SrN2 (C2/c) / DFT-r2SCAN / energy of formation: -0.65 eV/atom
Mg₈Bi₂Te₅ (P3m1) / r²SCAN+rVV10 / volume: 31.8 Å³/atom
HfY₃SrN₅ (R3m) / DFT-r2SCAN / density: 6.85 g/cm³ / energy above competing phases: 49 meV/atom / cohesive energy: 6.22 eV/atom
Pd₂O₅S (P2/m) / r²SCAN+rVV10 / energy of formation: -0.95 eV/atom
Bi₃In₄Sb (I4̄2m) / r²SCAN+rVV10 / net moment: 0.00 μB/atom
Cs₂SiH₆ (Fm3̄m) / DFT-r2SCAN / density: 3.22 g/cm³ / energy above competing phases: -111 meV/atom / cohesive energy: 2.51 eV/atom
ZrBaO₂ (P3m1) / DFT-r2SCAN / largest atomic moment: 0.07 μB / magnetisation: 0.02 T / size of the spin polarisation at Fermi level: 14 % / lead of parallel spins over the best other order: 5 meV per magnetic atom
MoTiCrAuO₆ (P1) / r²SCAN+U / net moment: 0.00 μB/atom
MoHf₂MnN₂ (Pmma) / DFT-r2SCAN / largest atomic moment: 2.64 μB / magnetisation: 0.00 T / size of the spin polarisation at Fermi level: 0.00 % / lead of parallel spins over the best other order: -103 meV per magnetic atom
Sc₃GdO₆ (P2₁/m) / DFT-r2SCAN / density: 5.53 g/cm³ / energy above competing phases: 41 meV/atom / cohesive energy: 7.10 eV/atom
(120) Nb₁₁B₂N₅ surface (Pmn2₁) / DFT-PBEsol / surface energy: 2.78 J/m2
ordered Sc₀.₇₅Al₀.₂₅N (Cmc2₁) / DFT-r2SCAN / volume: 11.1 Å³/atom
In₂YN₃ (R3m) / DFT-r2SCAN / density: 6.44 g/cm³ / cohesive energy: 4.53 eV/atom
Ag4TeO5 (I4/m) / DFT-r2SCAN / energy of formation: -0.53 eV/atom
BaTe₃ (P4̄2₁m) / DFT-r2SCAN / energy of formation: -1.07 eV/atom
ZrKRb₂SeClF₄ (I4mm) / DFT-r2SCAN / shear modulus: 10 GPa / Young's modulus: 26 GPa
CaSeO₄ (Cmcm) / DFT-HSE06 / calculated least direct gap: 5.91 eV / calculated band gap with spin-orbit coupling: 5.91 eV
Ag₃Co₆C (Fmmm) / DFT-r2SCAN / volume: 12.8 Å³/atom
TiMn₂O₄ (Imma) / r²SCAN+U / net moment: 0.00 μB/atom; vs lab value: TiMn2O4 (spinel, Fd-3m): saturation moment per atom 0.0643 μB
Ru₃TiO₆ (P1) / r²SCAN+U / energy of formation: -1.60 eV/atom
VRu₂O₆ (P2₁) / r²SCAN+U / density: 6.31 g/cm³ / energy above competing phases: 10 meV/atom
Ir₂Sc₆B (P4/mmm) / DFT-r2SCAN (remark: the magnetic order is undecided) / largest atomic moment: 0.74 μB / magnetisation: 0.12 T / size of the spin polarisation at Fermi level: 39 % / lead of parallel spins over the best other order: 0.0 meV per magnetic atom
NaVS2 (I-42d), (213) surface / DFT-r2SCAN (remark: perhaps lowered by a distortion) / surface energy: 0.53 J/m2
AsTeF (P2) / r²SCAN+rVV10 / net moment: 0.00 μB/atom